The band of the O-H stretch of OH bonded to Si (one mode per cell) at the reacting site after the step O-HfI3* + H2O → O-HfI2(OH)* + HI (earlier: HfI4 binds at O-H and loses I as HI) on α-cristobalite SiO2(101) with a single-silanol density of 4.9 nm⁻² (lateral cell size 1.6 nm²) was studied in r²SCAN+rVV10 (remark: not checked against measurements; the product may have lower forms), where its infrared intensity (per cell, field normal to the surface) equals 5.2 km/mol.
Within PBEsol, the band of the symmetric Si-N stretch of NH bonded to two Si (mixed with the rock of CH3 bonded to Si; Si-C stretch of CH3 bonded to Si; one mode per cell) at the reacting site after the step N-H* + SiMe3(NMe2) → N-SiMe3* + HNMe2 on (NH2 + H)/Si(100)-(2×1) with one pair on every dimer and all pairs oriented alike along the row (lateral cell size 1.2 nm²) (remark: not checked against measurements; the product may have lower forms) is found to have an infrared intensity (per cell, field normal to the surface) of 0.0 km/mol.
Within PBEsol, the band of the umbrella of CH3 bonded to C (mixed with the bend of CH bonded to two C and O; 2 modes per cell) at the reacting site after the step O-AlMe(OiPr)* + H2O → O-Al(OH)(OiPr)* + CH4 (earlier: AlMe2(OiPr) monomer binds at O-H and loses Me as CH4) on amorphous InGaZnO4 surface carrying 6.9 × 10¹⁴ OH/cm² (lateral cell size 1.2 nm²) (remark: not checked against measurements; one small patch, and a learned potential made the glass; the product may have lower forms) is found to have an infrared intensity (per cell, field normal to the surface) of 5.6 km/mol.
The band of the Si-O stretch of OH bonded to Si (3 modes per cell) at the reacting site after the step O-H* + Hf(NMe2)4 → O-Hf(NMe2)3* + HNMe2 on β-Si3N4(0001) with 6.0 OH and 6.0 NH per nm² (1.5 nm² cell) was studied in PBEsol (remark: not checked against measurements; the product may have lower forms; rough, from few k-points), where its infrared intensity (per cell, summed over both in-plane directions) equals 530 km/mol.